Relaxed structures from a DFT study of these cases, among others:
- the reaction Hf(NMe2)2* + F* + HNMe2(g) → Hf(NMe2)3* + HF(g) at a top Hf atom (originally bonded to 6 F) on HfF4(-111)
- the reaction Hf(NMe2)3* + F* → Hf vacancy + HfF(NMe2)3(g) at a top Hf atom (originally bonded to 6 F) on HfF4(-111)
- the reaction Hf* + 4 F* → Hf vacancy + HfF4(g) at a top Hf atom (originally bonded to 6 F) on HfF4(-111)
- the reaction Hf* + 4 F* + 3 HNMe2(g) → Hf vacancy + HfF(NMe2)3(g) + 3 HF(g) at a top Hf atom (originally bonded to 6 F) on HfF4(-111)
- the etch reaction HfF4(s) + 3 HNMe2(g) → HfF(NMe2)3(g) + 3 HF(g) of bulk HfF4 (C2/c)
- the reaction Hf(NMe2)2* + F* + Ga(NMe2)3(g) → Hf(NMe2)3* + GaF(NMe2)2(g) at a top Hf atom (originally bonded to 6 F) on HfF4(-111)
- the reaction Hf* + 4 F* + 3 Ga(NMe2)3(g) → Hf vacancy + HfF(NMe2)3(g) + 3 GaF(NMe2)2(g) at a top Hf atom (originally bonded to 6 F) on HfF4(-111)
- a top Hf atom (originally bonded to 6 F) carrying 2 NMe2 (the surface has 2 F fewer) on HfF4(-111)

They can include metastable forms and reference structures, such as a clean host or a free molecule. Learned potentials proposed many of the starting structures, and made any amorphous part.

A slab (C6F153H18Hf39N3), relaxed in r2SCAN+rVV10 with the first 69 atoms held:
219
Lattice="12.5099 0 0 -5.5877 14.193 0 0 0 35" pbc="T T F"
F 2.806 2.562 6
F 9.289 7.303 6.003
F 3.25 12.025 6.001
F 7.399 2.317 6.46
F 1.357 7.042 6.458
F 7.832 11.774 6.458
F 9.179 4.508 6.99
F 3.135 9.234 7.002
F -2.896 13.965 7
Hf 2.873 1.562 7.592
Hf 9.352 6.297 7.591
Hf 3.318 11.026 7.593
F 4.962 1.694 7.654
F -1.068 6.424 7.657
F 5.406 11.157 7.656
F 10.967 2.08 7.878
F 4.935 6.812 7.878
F -1.099 11.543 7.879
F 0.926 1.595 8.066
F 7.404 6.326 8.066
F 1.37 11.058 8.068
Hf 6.797 2.468 8.224
Hf 0.766 7.2 8.225
Hf 7.242 11.93 8.226
F 5.95 4.295 8.403
F -0.084 9.026 8.404
F 6.392 13.757 8.407
F 2.838 3.26 8.813
F 9.318 7.992 8.816
F 3.283 12.723 8.813
F 7.476 0.687 8.967
F 1.449 5.42 8.967
F 7.925 10.15 8.967
F 8.323 3.148 9.326
F 2.291 7.88 9.329
F -3.742 12.61 9.329
F 3.163 0.768 9.55
Hf 11.789 1.54 9.489
F 9.638 5.498 9.549
Hf 5.758 6.271 9.489
Hf -0.275 11.001 9.49
F 3.607 10.232 9.551
F 9.937 0.584 9.859
F 3.909 5.311 9.859
F -2.126 10.045 9.86
F 5.786 2.323 10.029
F 0.604 3.093 10.028
F -0.245 7.053 10.029
F 7.082 7.824 10.027
F 6.231 11.78 10.029
F 1.05 12.554 10.03
F 10.603 3.17 10.136
F 4.571 7.9 10.135
F -1.461 12.632 10.136
F 0.861 0.434 10.394
F 7.336 5.162 10.395
F 1.303 9.893 10.395
Hf 2.266 4.192 10.596
Hf 8.743 8.924 10.597
Hf 2.71 13.655 10.597
F 3.833 2.986 11.087
Hf 9.09 4.203 11.057
F -2.197 7.72 11.088
Hf 3.058 8.934 11.057
F 4.281 12.452 11.087
Hf -2.975 13.665 11.057
F 6.87 0.623 11.476
F 0.838 5.354 11.476
F 7.316 10.086 11.477
F 11.546 1.487 11.616
F 5.515 6.226 11.618
F -0.519 10.961 11.614
F 4.402 0.504 11.703
F -1.635 5.235 11.706
F 4.844 9.965 11.7
F 7.503 3.021 11.784
F 1.473 7.747 11.783
F -4.567 12.489 11.783
Hf 5.535 2.193 12.041
Hf -0.5 6.923 12.041
Hf 5.979 11.651 12.042
F 9.229 0.401 12.24
F 3.199 5.134 12.241
F -2.831 9.869 12.224
F 1.7 3.052 12.298
F 8.182 7.802 12.327
F 2.153 12.506 12.295
F 2.083 0.627 12.643
F 9.873 3.01 12.582
F 8.55 5.365 12.634
F 3.842 7.747 12.582
F -2.195 12.479 12.589
F 2.525 10.079 12.651
F 5.472 4.089 12.84
F -0.555 8.822 12.817
F 5.911 13.545 12.852
Hf 10.638 1.256 13.449
F 3.928 2.257 13.429
F -2.106 6.998 13.437
Hf -1.432 10.72 13.445
F 4.372 11.706 13.436
Hf 4.604 6.002 13.451
F 0.125 1.537 13.841
F 6.306 1.587 13.823
F 0.269 6.321 13.824
F 6.596 6.281 13.848
F 0.562 11.023 13.839
F 6.76 11.033 13.807
Hf 2.056 2.121 14.168
Hf 8.534 6.833 14.189
Hf 2.499 11.572 14.176
F 8.723 1.541 14.318
F 2.686 6.284 14.315
F -3.341 10.968 14.309
F 1.426 4.056 14.516
F 1.867 13.512 14.506
F 7.885 8.764 14.588
F 10.765 2.771 14.924
F 9.23 4.964 14.936
F 4.703 7.52 14.932
F -1.325 12.232 14.942
F 2.699 0.247 14.978
F 3.071 9.698 15.011
F 4.705 4.831 15.149
F -1.283 9.54 15.122
F 10.742 0.107 15.165
Hf 7.23 1.138 15.644
Hf 1.198 5.888 15.641
F 3.462 2.506 15.746
F 5.694 9.7 15.717
Hf 7.652 10.594 15.65
F 5.344 0.159 15.778
F -0.678 4.904 15.787
F -2.577 7.251 15.764
F 3.899 11.952 15.759
F 1.029 2.109 16.001
F 7.511 6.801 16.018
F 1.456 11.588 16.012
F 6.013 2.711 16.115
F -0.018 7.455 16.114
F 6.487 12.197 16.074
F 8.627 2.573 16.537
Hf 10.121 3.955 16.495
F 2.678 4.763 16.459
F 2.579 7.335 16.549
Hf 4.082 8.718 16.521
F -3.26 9.595 16.47
F -3.489 12.092 16.485
Hf -1.964 13.427 16.495
F 3.1 14.191 16.465
Hf 4.385 3.824 17.11
Hf -1.637 8.56 17.109
Hf 4.841 13.266 17.119
F 12.16 0.199 17.34
F 6.094 4.928 17.308
F 0.074 9.681 17.289
F 11.401 2.593 17.433
F 8.632 4.987 17.352
F 5.372 7.34 17.383
F -0.702 12.062 17.441
F 2.107 0.265 17.455
F 2.536 9.719 17.501
F 0.859 5.626 17.647
F 7.263 10.135 17.582
F 6.883 0.899 17.658
Hf 0.78 1.815 18.048
Hf 1.208 11.279 18.048
F 4.366 0.187 18.12
F 2.594 2.726 18.089
Hf 7.244 6.526 18.084
F 9.017 7.505 18.089
F 3.011 12.177 18.121
F -1.654 4.874 18.157
F 4.811 9.58 18.188
F 5.626 11.983 18.49
F 9.997 0.221 18.573
F 5.173 2.588 18.641
F 3.959 4.964 18.58
F -0.869 7.286 18.611
F -2.024 9.628 18.648
H -4.486 12.469 18.653
H -2.876 11.854 19.101
F 0.414 3.589 19.232
F 0.831 13.05 19.226
Hf 5.872 0.829 19.469
F 7.422 5.329 19.544
Hf -0.143 5.553 19.466
C -3.849 12.191 19.492
Hf 6.389 10.255 19.575
F 0.718 0.971 19.728
H 4.604 7.505 19.665
N 6.695 7.991 19.715
F 1.022 10.392 19.702
H -3.691 13.092 20.093
H 3.478 9.616 20.192
C 5.466 7.385 20.318
N 8.046 11.141 20.293
F 7.319 1.52 20.45
F 1.348 6.292 20.356
H 8.685 8.355 20.39
H 5.605 6.317 20.509
F 4.595 0.565 20.838
C 7.754 7.927 20.762
F -1.373 5.42 20.893
H 7.935 6.896 21.077
C 3.739 10.151 21.104
N 5.151 10.505 21.141
H -2.679 10.526 21.235
H 3.114 11.05 21.156
H 5.243 7.868 21.272
C -3.669 10.928 21.491
H 7.429 8.48 21.651
H 3.464 9.512 21.953
H -3.517 11.877 22.021
H 8.359 10.237 22.18
C 5.436 11.242 22.364
H 6.471 11.576 22.39
H 4.794 12.129 22.436
H 5.24 10.622 23.25

A slab (C6F153H18Hf39N3), relaxed in r2SCAN+rVV10 with the first 69 atoms held:
219
Lattice="12.5099 0 0 -5.5877 14.193 0 0 0 35" pbc="T T F"
F 2.806 2.562 6
F 9.289 7.303 6.003
F 3.25 12.025 6.001
F 7.399 2.317 6.46
F 1.357 7.042 6.458
F 7.832 11.774 6.458
F 9.179 4.508 6.99
F 3.135 9.234 7.002
F -2.896 13.965 7
Hf 2.873 1.562 7.592
Hf 9.352 6.297 7.591
Hf 3.318 11.026 7.593
F 4.962 1.694 7.654
F -1.068 6.424 7.657
F 5.406 11.157 7.656
F 10.967 2.08 7.878
F 4.935 6.812 7.878
F -1.099 11.543 7.879
F 0.926 1.595 8.066
F 7.404 6.326 8.066
F 1.37 11.058 8.068
Hf 6.797 2.468 8.224
Hf 0.766 7.2 8.225
Hf 7.242 11.93 8.226
F 5.95 4.295 8.403
F -0.084 9.026 8.404
F 6.392 13.757 8.407
F 2.838 3.26 8.813
F 9.318 7.992 8.816
F 3.283 12.723 8.813
F 7.476 0.687 8.967
F 1.449 5.42 8.967
F 7.925 10.15 8.967
F 8.323 3.148 9.326
F 2.291 7.88 9.329
F -3.742 12.61 9.329
F 3.163 0.768 9.55
Hf 11.789 1.54 9.489
F 9.638 5.498 9.549
Hf 5.758 6.271 9.489
Hf -0.275 11.001 9.49
F 3.607 10.232 9.551
F 9.937 0.584 9.859
F 3.909 5.311 9.859
F -2.126 10.045 9.86
F 5.786 2.323 10.029
F 0.604 3.093 10.028
F -0.245 7.053 10.029
F 7.082 7.824 10.027
F 6.231 11.78 10.029
F 1.05 12.554 10.03
F 10.603 3.17 10.136
F 4.571 7.9 10.135
F -1.461 12.632 10.136
F 0.861 0.434 10.394
F 7.336 5.162 10.395
F 1.303 9.893 10.395
Hf 2.266 4.192 10.596
Hf 8.743 8.924 10.597
Hf 2.71 13.655 10.597
F 3.833 2.986 11.087
Hf 9.09 4.203 11.057
F -2.197 7.72 11.088
Hf 3.058 8.934 11.057
F 4.281 12.452 11.087
Hf -2.975 13.665 11.057
F 6.87 0.623 11.476
F 0.838 5.354 11.476
F 7.316 10.086 11.477
F 11.563 1.529 11.608
F 5.506 6.225 11.616
F -0.546 10.925 11.612
F 4.406 0.501 11.708
F -1.622 5.226 11.682
F 4.828 9.97 11.71
F 7.511 3.012 11.787
F 1.46 7.765 11.786
F -4.552 12.476 11.779
Hf 5.539 2.189 12.05
Hf -0.498 6.921 12.041
Hf 5.989 11.647 12.053
F 9.23 0.434 12.212
F 3.2 5.137 12.248
F -2.847 9.858 12.238
F 1.697 3.057 12.3
F 8.174 7.789 12.292
F 2.147 12.561 12.373
F 2.086 0.639 12.633
F 9.881 3.038 12.605
F 8.555 5.351 12.637
F 3.836 7.754 12.583
F -2.205 12.466 12.586
F 2.5 10.074 12.653
F 5.476 4.082 12.841
F 5.928 13.564 12.758
F -0.583 8.813 12.892
Hf 10.644 1.272 13.417
F 3.936 2.25 13.442
F -2.101 6.942 13.393
F 4.365 11.725 13.44
Hf 4.609 6.014 13.463
Hf -1.461 10.718 13.467
F 0.124 1.539 13.843
F 6.338 1.544 13.827
F 0.296 6.341 13.823
F 6.602 6.274 13.821
F 0.533 11.062 13.807
F 6.753 11.053 13.832
Hf 8.533 6.866 14.147
Hf 2.052 2.138 14.168
Hf 2.49 11.504 14.178
F 8.74 1.519 14.319
F 2.706 6.305 14.33
F -3.355 10.935 14.347
F 1.477 4.079 14.515
F 7.867 8.767 14.544
F 2.03 13.486 14.766
F 4.742 7.522 14.944
F -1.344 12.272 14.915
F 10.712 0.009 15.007
F 2.652 0.262 14.971
F 10.754 2.729 14.978
F 9.218 5.001 14.978
F 3.154 9.674 15.011
F 4.725 4.826 15.155
F -1.354 9.61 15.224
F 5.304 0.194 15.747
Hf 7.266 1.162 15.67
F -0.646 4.877 15.735
Hf 1.214 5.916 15.651
F -2.58 7.319 15.652
Hf 7.647 10.596 15.729
F 3.432 2.508 15.758
F 5.789 9.663 15.792
F 3.904 11.878 15.758
F 0.972 2.16 16.005
F 7.529 6.749 15.972
F 1.444 11.433 15.973
F 6.472 12.306 15.987
F 5.995 2.673 16.098
F -0.066 7.435 16.121
F 8.532 2.702 16.464
Hf 10.137 4 16.49
F 2.703 4.795 16.478
F -3.449 12.083 16.462
Hf -1.979 13.458 16.48
F 2.538 7.38 16.554
Hf 4.131 8.691 16.609
F -3.464 9.431 16.576
F 9.014 0.356 16.734
Hf 4.864 13.171 16.949
Hf 4.394 3.823 17.111
Hf -1.672 8.524 17.141
F 6.146 4.863 17.323
F 0.082 9.645 17.343
F 1.987 0.263 17.403
F 11.878 0.367 17.394
F 5.277 7.185 17.417
F -0.678 12.094 17.384
F 11.338 2.687 17.516
F 8.611 4.894 17.52
F 2.599 9.776 17.542
F 6.85 0.695 17.599
F 0.881 5.648 17.651
F 7.275 10.697 17.7
Hf 0.762 1.86 18.05
F -1.598 5.055 18.041
Hf 7.308 6.49 18.008
F 9.292 7.266 18.022
Hf 1.183 11.263 18.043
F 2.881 12.381 17.978
F 2.595 2.703 18.097
F 4.931 9.583 18.145
F 4.276 0.18 18.155
F 5.214 2.528 18.574
F 3.986 4.893 18.62
F 7.143 8.371 18.578
F -2.076 9.719 18.569
F 5.387 12.416 18.592
F -0.734 7.41 18.696
H -3.522 12.093 18.706
F 0.424 3.632 19.205
F 0.725 12.997 19.291
Hf 5.839 0.778 19.464
Hf -0.121 5.614 19.474
F 0.632 0.984 19.705
F 7.131 5.756 19.728
F 1.08 10.419 19.719
C -3.455 12.267 19.779
Hf 6.718 10.101 19.892
H -3.473 13.348 19.967
H -2.478 11.887 20.121
F 7.433 1.426 20.229
H -3.347 8.669 20.22
H 3.15 9.625 20.338
F 1.353 6.256 20.447
N -4.544 11.6 20.453
H 4.494 8.496 20.591
F -1.425 5.359 20.809
N 5.007 10.527 20.841
H 3.596 12.097 20.848
F 4.659 0.722 20.926
C 4.051 9.439 20.934
H 8.753 7.199 21.126
C 8.708 8.297 21.143
N 7.35 8.789 21.298
H 5.246 12.553 21.301
C 4.499 11.763 21.385
C -4.457 11.846 21.887
H -3.162 8.638 21.97
H 3.729 9.274 21.971
H -4.511 12.923 22.097
H -3.51 11.471 22.304
H 7.236 11.358 22.421
H 4.224 11.654 22.444
C 6.819 8.424 22.591
H 6.742 7.333 22.701
H 5.83 8.855 22.739
H 7.469 8.784 23.403

A slab (C6F153H18Hf39N3), relaxed in r2SCAN+rVV10 with the first 69 atoms held:
219
Lattice="12.5099 0 0 -5.5877 14.193 0 0 0 35" pbc="T T F"
F 2.806 2.562 6
F 9.289 7.303 6.003
F 3.25 12.025 6.001
F 7.399 2.317 6.46
F 1.357 7.042 6.458
F 7.832 11.774 6.458
F 9.179 4.508 6.99
F 3.135 9.234 7.002
F -2.896 13.965 7
Hf 2.873 1.562 7.592
Hf 9.352 6.297 7.591
Hf 3.318 11.026 7.593
F 4.962 1.694 7.654
F -1.068 6.424 7.657
F 5.406 11.157 7.656
F 10.967 2.08 7.878
F 4.935 6.812 7.878
F -1.099 11.543 7.879
F 0.926 1.595 8.066
F 7.404 6.326 8.066
F 1.37 11.058 8.068
Hf 6.797 2.468 8.224
Hf 0.766 7.2 8.225
Hf 7.242 11.93 8.226
F 5.95 4.295 8.403
F -0.084 9.026 8.404
F 6.392 13.757 8.407
F 2.838 3.26 8.813
F 9.318 7.992 8.816
F 3.283 12.723 8.813
F 7.476 0.687 8.967
F 1.449 5.42 8.967
F 7.925 10.15 8.967
F 8.323 3.148 9.326
F 2.291 7.88 9.329
F -3.742 12.61 9.329
F 3.163 0.768 9.55
Hf 11.789 1.54 9.489
F 9.638 5.498 9.549
Hf 5.758 6.271 9.489
Hf -0.275 11.001 9.49
F 3.607 10.232 9.551
F 9.937 0.584 9.859
F 3.909 5.311 9.859
F -2.126 10.045 9.86
F 5.786 2.323 10.029
F 0.604 3.093 10.028
F -0.245 7.053 10.029
F 7.082 7.824 10.027
F 6.231 11.78 10.029
F 1.05 12.554 10.03
F 10.603 3.17 10.136
F 4.571 7.9 10.135
F -1.461 12.632 10.136
F 0.861 0.434 10.394
F 7.336 5.162 10.395
F 1.303 9.893 10.395
Hf 2.266 4.192 10.596
Hf 8.743 8.924 10.597
Hf 2.71 13.655 10.597
F 3.833 2.986 11.087
Hf 9.09 4.203 11.057
F -2.197 7.72 11.088
Hf 3.058 8.934 11.057
F 4.281 12.452 11.087
Hf -2.975 13.665 11.057
F 6.87 0.623 11.476
F 0.838 5.354 11.476
F 7.316 10.086 11.477
F 11.562 1.527 11.608
F 5.506 6.223 11.616
F -0.547 10.924 11.612
F 4.405 0.501 11.706
F -1.622 5.227 11.682
F 4.828 9.97 11.71
F 7.51 3.013 11.787
F 1.46 7.765 11.785
F -4.552 12.475 11.778
Hf 5.539 2.189 12.05
Hf -0.498 6.922 12.041
Hf 5.989 11.647 12.053
F 9.23 0.434 12.212
F 3.2 5.137 12.248
F -2.846 9.858 12.239
F 1.698 3.056 12.3
F 8.174 7.789 12.291
F 2.148 12.561 12.373
F 2.085 0.637 12.635
F 9.881 3.037 12.605
F 8.555 5.35 12.637
F 3.836 7.753 12.582
F -2.205 12.466 12.586
F 2.499 10.074 12.653
F 5.476 4.08 12.844
F 5.928 13.563 12.76
F -0.582 8.812 12.896
Hf 10.644 1.272 13.418
F 3.935 2.247 13.441
F -2.102 6.941 13.393
F 4.364 11.723 13.44
Hf 4.609 6.014 13.463
Hf -1.461 10.719 13.468
F 0.124 1.542 13.841
F 6.337 1.541 13.826
F 0.296 6.342 13.823
F 6.601 6.275 13.819
F 0.533 11.064 13.807
F 6.753 11.054 13.833
Hf 8.533 6.866 14.147
Hf 2.052 2.138 14.168
Hf 2.49 11.504 14.178
F 8.739 1.516 14.318
F 2.707 6.304 14.33
F -3.355 10.933 14.348
F 1.475 4.08 14.515
F 7.865 8.766 14.544
F 2.025 13.485 14.766
F 4.743 7.523 14.944
F -1.345 12.273 14.917
F 10.714 0.011 15.01
F 2.652 0.262 14.975
F 10.753 2.73 14.977
F 9.219 5.001 14.978
F 3.156 9.675 15.012
F 4.724 4.829 15.158
F -1.351 9.614 15.228
Hf 7.265 1.162 15.67
F -0.646 4.878 15.735
Hf 1.213 5.917 15.651
F -2.58 7.32 15.65
Hf 7.647 10.595 15.729
F 5.301 0.196 15.751
F 3.433 2.51 15.755
F 5.788 9.664 15.791
F 3.903 11.882 15.756
F 0.972 2.157 16.004
F 7.529 6.745 15.97
F 1.443 11.429 15.974
F 6.472 12.306 15.989
F 5.995 2.674 16.094
F -0.068 7.436 16.122
F 8.533 2.701 16.46
Hf 10.138 4 16.49
F 2.7 4.793 16.479
F -3.448 12.081 16.463
Hf -1.98 13.456 16.483
F 2.538 7.381 16.551
Hf 4.132 8.69 16.609
F -3.465 9.429 16.574
F 9.011 0.354 16.732
Hf 4.864 13.171 16.952
Hf 4.393 3.823 17.11
Hf -1.674 8.524 17.142
F 6.146 4.859 17.324
F 1.985 0.258 17.409
F 11.877 0.365 17.399
F 5.276 7.181 17.415
F 0.082 9.641 17.353
F -0.677 12.092 17.385
F 11.339 2.687 17.515
F 8.611 4.891 17.521
F 2.601 9.776 17.542
F 6.849 0.698 17.599
F 0.882 5.658 17.65
F 7.276 10.696 17.701
F -1.597 5.056 18.041
Hf 7.308 6.486 18.006
F 9.29 7.262 18.019
Hf 1.184 11.262 18.044
F 2.88 12.382 17.977
Hf 0.762 1.859 18.051
F 2.598 2.697 18.094
F 4.933 9.58 18.145
F 4.275 0.178 18.16
F 5.21 2.527 18.571
F 3.984 4.892 18.62
F 7.145 8.368 18.572
F -2.083 9.72 18.568
F 5.383 12.412 18.595
F -0.743 7.409 18.702
H -3.519 12.095 18.708
F 0.437 3.638 19.192
F 0.727 13 19.291
Hf 5.84 0.781 19.463
Hf -0.118 5.614 19.473
F 0.617 1.003 19.715
F 7.13 5.754 19.728
F 1.089 10.423 19.723
C -3.454 12.27 19.781
Hf 6.728 10.093 19.891
H -3.48 13.351 19.969
H -2.474 11.897 20.124
F 7.429 1.458 20.214
H -3.333 8.655 20.215
H 3.159 9.612 20.338
F 1.35 6.275 20.443
N -4.537 11.595 20.455
H 4.501 8.48 20.585
F -1.407 5.307 20.813
N 5.018 10.509 20.844
F 4.667 0.72 20.931
C 4.059 9.422 20.932
H 3.611 12.084 20.875
H 8.762 7.184 21.118
C 8.721 8.283 21.136
N 7.364 8.777 21.294
H 5.266 12.529 21.324
C 4.516 11.741 21.403
C -4.447 11.835 21.889
H -3.148 8.619 21.964
H 3.738 9.253 21.969
H -4.502 12.911 22.104
H -3.499 11.46 22.302
H 7.249 11.344 22.424
H 4.246 11.62 22.462
C 6.835 8.412 22.588
H 6.764 7.32 22.699
H 5.845 8.837 22.737
H 7.485 8.776 23.399

A slab (C6F153H18Hf39N3), relaxed in r2SCAN+rVV10 with the first 69 atoms held:
219
Lattice="12.5099 0 0 -5.5877 14.193 0 0 0 35" pbc="T T F"
F 2.806 2.562 6
F 9.289 7.303 6.003
F 3.25 12.025 6.001
F 7.399 2.317 6.46
F 1.357 7.042 6.458
F 7.832 11.774 6.458
F 9.179 4.508 6.99
F 3.135 9.234 7.002
F -2.896 13.965 7
Hf 2.873 1.562 7.592
Hf 9.352 6.297 7.591
Hf 3.318 11.026 7.593
F 4.962 1.694 7.654
F -1.068 6.424 7.657
F 5.406 11.157 7.656
F 10.967 2.08 7.878
F 4.935 6.812 7.878
F -1.099 11.543 7.879
F 0.926 1.595 8.066
F 7.404 6.326 8.066
F 1.37 11.058 8.068
Hf 6.797 2.468 8.224
Hf 0.766 7.2 8.225
Hf 7.242 11.93 8.226
F 5.95 4.295 8.403
F -0.084 9.026 8.404
F 6.392 13.757 8.407
F 2.838 3.26 8.813
F 9.318 7.992 8.816
F 3.283 12.723 8.813
F 7.476 0.687 8.967
F 1.449 5.42 8.967
F 7.925 10.15 8.967
F 8.323 3.148 9.326
F 2.291 7.88 9.329
F -3.742 12.61 9.329
F 3.163 0.768 9.55
Hf 11.789 1.54 9.489
F 9.638 5.498 9.549
Hf 5.758 6.271 9.489
Hf -0.275 11.001 9.49
F 3.607 10.232 9.551
F 9.937 0.584 9.859
F 3.909 5.311 9.859
F -2.126 10.045 9.86
F 5.786 2.323 10.029
F 0.604 3.093 10.028
F -0.245 7.053 10.029
F 7.082 7.824 10.027
F 6.231 11.78 10.029
F 1.05 12.554 10.03
F 10.603 3.17 10.136
F 4.571 7.9 10.135
F -1.461 12.632 10.136
F 0.861 0.434 10.394
F 7.336 5.162 10.395
F 1.303 9.893 10.395
Hf 2.266 4.192 10.596
Hf 8.743 8.924 10.597
Hf 2.71 13.655 10.597
F 3.833 2.986 11.087
Hf 9.09 4.203 11.057
F -2.197 7.72 11.088
Hf 3.058 8.934 11.057
F 4.281 12.452 11.087
Hf -2.975 13.665 11.057
F 6.87 0.623 11.476
F 0.838 5.354 11.476
F 7.316 10.086 11.477
F 11.564 1.525 11.606
F 5.514 6.227 11.62
F -0.551 10.923 11.61
F 4.405 0.501 11.703
F -1.621 5.224 11.682
F 4.829 9.966 11.708
F 7.509 3.014 11.787
F 1.456 7.767 11.785
F -4.557 12.48 11.782
Hf 5.539 2.189 12.049
Hf -0.498 6.921 12.043
Hf 5.988 11.644 12.055
F 9.233 0.433 12.21
F 3.205 5.139 12.244
F -2.851 9.863 12.243
F 1.707 3.064 12.317
F 8.179 7.799 12.305
F 2.142 12.562 12.364
F 2.089 0.632 12.643
F 9.878 3.032 12.6
F 8.552 5.357 12.631
F 3.828 7.747 12.577
F 2.491 10.075 12.645
F -2.204 12.468 12.587
F 5.475 4.08 12.847
F 5.921 13.562 12.779
F -0.586 8.813 12.894
Hf 10.649 1.278 13.412
F 3.939 2.238 13.444
F -2.1 6.94 13.392
F 4.356 11.72 13.421
Hf 4.615 6.014 13.463
Hf -1.464 10.719 13.47
F 0.128 1.553 13.831
F 6.341 1.552 13.828
F 0.303 6.338 13.822
F 6.606 6.282 13.836
F 6.744 11.04 13.832
F 0.525 11.072 13.798
Hf 2.06 2.125 14.182
Hf 8.539 6.862 14.163
Hf 2.479 11.503 14.164
F 8.752 1.497 14.32
F 2.712 6.281 14.331
F -3.352 10.955 14.36
F 1.452 4.054 14.562
F 7.851 8.768 14.567
F 2.017 13.489 14.753
F 4.73 7.543 14.922
F -1.345 12.271 14.925
F 10.768 0.041 15.047
F 2.661 0.253 14.993
F 10.758 2.738 14.955
F 9.233 4.995 14.955
F 3.147 9.678 14.997
F 4.761 4.844 15.166
F -1.33 9.619 15.227
F -2.563 7.321 15.649
Hf 7.26 1.164 15.669
F -0.664 4.902 15.734
Hf 1.215 5.908 15.654
Hf 7.651 10.588 15.736
F 3.907 11.902 15.709
F 5.304 0.195 15.765
F 3.436 2.532 15.757
F 5.743 9.706 15.809
F 0.978 2.071 16.02
F 7.554 6.756 15.998
F 1.445 11.441 15.962
F 6.517 12.342 15.969
F 6.002 2.684 16.106
F -0.048 7.436 16.126
F 8.535 2.7 16.451
Hf 10.143 3.996 16.485
F 2.74 4.827 16.476
F -3.427 12.045 16.543
Hf -1.979 13.436 16.5
F 2.536 7.39 16.55
Hf 4.129 8.686 16.598
F -3.432 9.44 16.573
F 9.012 0.363 16.707
Hf 4.862 13.177 16.899
Hf 4.415 3.844 17.121
Hf -1.652 8.527 17.145
F 1.982 0.217 17.439
F 6.152 4.878 17.381
F 5.31 7.204 17.356
F 0.128 9.635 17.359
F -0.665 12.08 17.392
F 11.367 2.65 17.471
F 8.639 4.92 17.457
F 2.636 9.823 17.497
F 11.837 0.29 17.594
F 6.86 0.705 17.603
F 0.877 5.594 17.641
F 7.227 10.608 17.662
F 2.877 12.436 17.927
F 9.317 7.297 18.028
Hf 1.204 11.272 18.037
Hf 0.777 1.84 18.08
F 2.589 2.705 18.085
F -1.593 4.994 18.078
Hf 7.342 6.529 18.051
F 4.282 0.165 18.172
F 4.872 9.501 18.245
F 5.34 12.051 18.367
F 5.208 2.522 18.583
F 3.981 4.89 18.641
F -2.007 9.72 18.575
F -0.715 7.378 18.688
F 7.121 8.305 18.788
F 0.416 3.594 19.225
F 0.736 12.991 19.292
H -2.792 11.692 19.397
H -4.388 12.477 19.378
Hf 5.852 0.778 19.467
Hf -0.113 5.589 19.481
F 0.769 0.97 19.744
F 7.383 5.645 19.711
H 4.992 7.459 19.729
F 1.252 10.424 19.714
Hf 6.314 10.373 19.858
C -3.692 11.899 19.998
F 7.453 1.414 20.228
H 3.696 11.24 20.308
F 1.393 6.224 20.41
N 8.198 10.677 20.472
H 3.817 12.989 20.592
C 5.059 7.631 20.803
H -3.398 12.556 20.829
F 4.689 0.694 20.941
F -1.369 5.327 20.857
H -2.523 9.666 20.951
N 5.579 11.867 21.016
C 4.14 12 20.964
N 5.622 8.933 21.109
H 5.648 6.815 21.241
H 4.038 7.547 21.199
C -3.482 9.948 21.404
H 8.519 9.038 21.725
H 5.992 13.805 21.757
H 3.683 11.859 21.955
C 6.157 12.745 22.002
H 7.23 12.579 22.077
H -3.26 10.55 22.299
C 5.537 9.158 22.544
H 6.009 10.099 22.822
H 4.493 9.177 22.888
H 5.715 12.576 22.997
H 6.044 8.351 23.092
